crystal, case, theory, remark, quadrupole coupling C_Q of ⁷¹Ga [MHz]
amorphous InGaZnO4 of low density (5.24 g/cm³), "Ga atom (bonded to 4 O at 1.83 to 1.93 Å), defect-free, quenched sample 8", r2SCAN with semicore states, such values missed their lab check; a learned potential made the glass, -12.3